| Formula | Space group | System | Method | Remark | Result |
|---|---|---|---|---|---|
| beta1-Cu3Al | - | - | MS2 | - | DOS within ~0.2 eV of EF 0.264 states/eV per atom; mean Fermi speed 11.88 10⁵ m/s |
| Cd2BiBr | R-3m, rhombohedral | at 2 gigapascals | LDA+SOC | - | DOS within ~0.2 eV of EF 0.413 states/eV per atom; mean Fermi speed 5.006 10⁵ m/s |
| WReS4 | - | atomically thin sheet | DFT (PBE) | - | DOS within ~0.2 eV of EF 0.521 states/eV per atom |
| AgTlSe2 | R3m, rhombohedral | - | vdW-DF-cx | - | DOS within ~0.2 eV of EF 0.287 states/eV per atom; mean Fermi speed 3.231 10⁵ m/s |
| Ti3PtSi4 | Pm, monoclinic | - | DFT (PBE) | - | DOS within ~0.2 eV of EF 0.648 states/eV per atom |
| Li2NF | P-6m2 | - | revPBE | - | DOS within ~0.2 eV of EF 0.105 states/eV per atom |
| FeCoB2 | Amm2 | +2% uniaxial strain along [100], other dimensions held | DFT (PBE) | - | DOS within ~0.2 eV of EF 0.656 states/eV per atom; mean Fermi speed 1.943 10⁵ m/s; spin polarisation near the Fermi level -29.15 %; maximum site-projected spin moment 0.969 μ_B; strain energy 4.221 meV per atom; uniaxial tensile stress (negative in compression) 8.293 GPa |
| YAl2Ge2 | P-3m1, trigonal | - | WC | - | DOS within ~0.2 eV of EF 0.311 states/eV per atom |
| SiC | P-6m2 | - | r2SCAN meta-GGA | - | DOS within ~0.2 eV of EF 0.266 states/eV per atom; mean Fermi speed 11.32 10⁵ m/s |
| TiCoGa5 | P4/mmm | +2% uniaxial strain along [001] | r2SCAN meta-GGA | - | DOS within ~0.2 eV of EF 0.361 states/eV per atom |
| SnGeTe4 | Cmmm, orthorhombic | - | TPSS | - | DOS within ~0.2 eV of EF 0.860 states/eV per atom |
| CuInO2 | P3m1, trigonal | - | PBE+U | - | DOS within ~0.2 eV of EF 0.336 states/eV per atom; mean Fermi speed 1.917 10⁵ m/s |
| SnSi3C2Ge2 | P3m1, trigonal | - | GFN1-xTB (tight binding) | - | DOS within ~0.2 eV of EF 0.222 states/eV per atom; elastic stiffness c11 189.2 GPa; elastic stiffness c12 121.0 GPa; elastic stiffness c13 25.12 GPa; elastic stiffness c33 126.4 GPa; elastic stiffness c44 -6.06 GPa |
| GeV3C3Sn | Pmm2, orthorhombic | at 4 gigapascals | DFT (PBEsol) | - | DOS within ~0.2 eV of EF 0.515 states/eV per atom |
| HfTiSi2 | P21/m, monoclinic | uniaxial [100] strain of -2.4%, laterally clamped | optB88-vdW | - | DOS within ~0.2 eV of EF 0.270 states/eV per atom |
| NbReS4 | P-6m2 | - | r2SCAN meta-GGA | - | DOS within ~0.2 eV of EF 0.708 states/eV per atom |
| TaWMoS6 | P3m1, trigonal | ε_biax = +0.75% in the (0001) plane | r2SCAN meta-GGA | - | DOS within ~0.2 eV of EF 0.257 states/eV per atom |
| B2 ScAl | Pm-3m, cubic | ε_biax = -1.5% in the (001) plane | optB88-vdW | - | DOS within ~0.2 eV of EF 0.428 states/eV per atom; mean Fermi speed 4.292 10⁵ m/s; strain energy 1.125 meV per atom; mean biaxial stress (tension positive) -0.608 GPa |
| TaVS5 | Pm | at 7.5 GPa | DFT-LDA | - | DOS within ~0.2 eV of EF 0.457 states/eV per atom |
| ZrTi3Si2Ge2 | Pmmm, orthorhombic | at 12 gigapascals | r2SCAN meta-GGA | - | DOS within ~0.2 eV of EF 0.488 states/eV per atom |
| L12 NbRh3 | - | - | DFT-LDA | - | DOS within ~0.2 eV of EF 0.598 states/eV per atom; mean Fermi speed 5.075 10⁵ m/s |
| GaBNP | Pm | - | PBE+SOC | - | DOS within ~0.2 eV of EF 0.066 states/eV per atom |
| fcc Rh | - | at 9 gigapascals | DFT (PBE) | - | DOS within ~0.2 eV of EF 1.218 states/eV per atom; mean Fermi speed 6.437 10⁵ m/s |
| Ni3PtSi4 | Pm, monoclinic | - | WC | - | DOS within ~0.2 eV of EF 0.306 states/eV per atom |
| CoNi3Si4 | R3, rhombohedral | +1% [0001] uniaxial strain | rev-vdW-DF2 | - | DOS within ~0.2 eV of EF 0.286 states/eV per atom |
| La3TiO6 | P-62m, hexagonal | - | r2SCAN meta-GGA | - | DOS within ~0.2 eV of EF 0.396 states/eV per atom; spin polarisation near the Fermi level 80.45 %; maximum site-projected spin moment 0.579 μ_B |
| ZrMoGeSi3 | Amm2, orthorhombic | -1.5% [100] uniaxial strain | DFT (PBE) | - | DOS within ~0.2 eV of EF 0.394 states/eV per atom |
| ReSTe | - | atomically thin sheet, in the NbSTe lattice | RPBE | - | DOS within ~0.2 eV of EF 0.754 states/eV per atom |
| TlAsGe2N4 | I-4, tetragonal | at 2 gigapascals | DFT (PBEsol) | doubtful: the average over energy may be far from the value at the Fermi level itself, and can even change the other way | DOS within ~0.2 eV of EF 0.679 states/eV per atom |
| TaSn3Se8 | - | sheet, +1% biaxial strain in its plane | r2SCAN meta-GGA | doubtful | DOS within ~0.2 eV of EF 0.241 states/eV per atom |
| Fe2Pt3Ni3 | P4mm, tetragonal | ε_biax = +1.5% in the (001) plane | DFT (PBEsol) | - | DOS within ~0.2 eV of EF 0.941 states/eV per atom; spin polarisation near the Fermi level -53.80 %; maximum site-projected spin moment 3.051 μ_B; strain energy 4.781 meV per atom; mean biaxial stress (tension positive) 3.940 GPa |
| fluorite-type NiSi2 | - | - | DFT (PBEsol) | - | DOS within ~0.2 eV of EF 0.297 states/eV per atom; mean Fermi speed 6.582 10⁵ m/s |